Simulation summary

Formula & Case & Method & Remark & ¹⁷O quadrupole coupling C_Q (eQV_zz/h) [MHz] \\
\hline
low-density amorphous InGaZnO$_4$ (5.53 g/cm³) & O atom (bonded to 1 In and 2 Zn; 3.51 Å from the defect) at interstitial H (charge -1; as a hydroxyl; nearest metals Zn at 2.5 Å, Zn at 2.5 Å, Zn at 2.7 Å, Zn at 3.2 Å and Zn at 3.6 Å) & LAK on r2SCAN geometries & such values missed their lab check; a learned potential made the glass; it may ionize in a larger cell; metals trap two of the electrons, and in HSE06 such forms are almost never as stable as charge +1; includes a lasting rearrangement of the glass & 4.11 \\
amorphous InZnO_x (In/Zn = 2/1) & O atom (bonded to 2 In and 2 Zn at 1.99 to 2.23 Å), defect-free, quenched sample 2 & LAK on r2SCAN geometries & such values missed their lab check; a learned potential made the glass & 1.91 \\